Simulation summary

crystal & system & method & TS bond length of the new H-F bond [angstrom] & TS bond length of the new Ti-O bond [angstrom] & saddle-point distance R(O···H) of the bond broken in the reaction [angstrom] & saddle-point distance R(Ti···F) of the bond broken in the reaction [angstrom] & TS imaginary frequency (lower bound) [1/cm] \\
\hline
hydroxylated monoclinic HfO$_{2}$ ($\bar{1}$11) with terminal and bridging OH densities of 2.3 and 2.3 nm⁻² respectively & reaction O-H* + TiF4 → O-TiF3* + HF (first ligand exchange), in-plane supercell area of 1.31 nm² & r2SCAN+rVV10 & 1.12 & 1.84 & 1.22 & 2.31 & 389 \\